Ta3NbAs4 (C2) was studied in LDA, where its formation energy referenced to the I41md phases of NbAs and TaAs equals -1.314 meV/atom.